First-principles data

crystal; space group; method; remark; mean atomic volume [Å³/atom]
laurionite-type BaClHO; -; PET-OMAD-S (machine-learned potential); doubtful: this method may have relaxed the cell to another structure than the given one; 17.4
Ag2BiIn4SbTe4; C222, No. 21; r2SCAN+SOC; -; 35.1
Ca2Ga3Ni2; C2/m, No. 12; r²SCAN; -; 18.2
BiKSSe; R3m, No. 160; r2SCAN+rVV10; -; 28.3
Cu2Zn3; Fdd2; r²SCAN; -; 12.8
Cl5FPb2; I4mm, No. 107; GGA-PBEsol; -; 34.1
MoV9; C2/m, No. 12; MACE-MPA-0 (machine-learned potential); -; 13.5
InO4Sc2Tl; Cm, No. 8; r²SCAN; -; 17.4